First-principles data

When helvite (Mn$_4$Be$_3$Si$_3$O$_{12}$S) is calculated with vdW-DF3-opt2, the spin moment of manganese is 3.90 μ_B.